Simulation summary

PET-OMat-S (machine-learned potential) predicts that hexagonal Mg2IrAl3 (P63/mmc) has a modulus of rigidity (Hill average) of 45.18 GPa, a VRH Young's modulus of 117.9 GPa, a second-order elastic constant C11 of 147.8 GPa, a second-order elastic constant C12 of 75.32 GPa, a second-order elastic constant C13 of 67.85 GPa and a second-order elastic constant C33 of 189.8 GPa.